First-principles data

We ran RPA@PBEsol//r2SCAN+rVV10 on a cluster of 6 Au atoms on a MoS$_{2}$ monolayer (adsorbed without reacting with the surface) (remark: the flat form isn't level; not checked against measurements; its convergence wasn't tested) and found that its energy of the heaped or upright form less the flat-lying form is -0.16 eV.